First-principles data

## ZnCuCoZr$_2$ (P2$_1$/m)
r²SCAN results
minimum cobalt–zinc bond distance d<sub>min</sub>: 2.46 angstrom
minimum copper–zinc bond distance d<sub>min</sub>: 2.48 angstrom
minimum zirconium–cobalt bond distance d<sub>min</sub>: 2.59 angstrom

## Sc<sub>2</sub>VCo<sub>2</sub> (C2/c)
r²SCAN results
minimum vanadium–cobalt bond distance d<sub>min</sub>: 2.31 angstrom
minimum scandium–cobalt bond distance d<sub>min</sub>: 2.74 angstrom